DFT results

r2SCAN+rVV10 gives KNaB2Cl8 (R-3, rhombohedral) a m_e* (∥ ab) of 1.1 m_0 and an electron effective mass along c of 2.3 m_0.